compound & system & functional & remark & net GPC (Cu, 300 °C) [atoms/nm²] & net GPC (Cu, 400 °C) [atoms/nm²] \\
\hline
thermal ALD of Cu on Cu(111) from [Cu(iPr-amd)]2, then CH3CH2I, then H2 & doses: 10 Pa for 2 s then 100 Pa for 10 s then 100 Pa for 10 s, with 5 s purges, iPr-amd: N,N'-diisopropylacetamidinate & a mean-field microkinetic model on r2SCAN+rVV10//rev-vdW-DF2 (worse than guessing on published processes) & this model missed its lab check; the precursor already loosens a ligand as it lands; the model has no sink for the precursor's carbon, so any that stays limits growth; unlimited, CVD-like growth from an endless supply of gas, with solid C favoured & 110000 & 200000 \\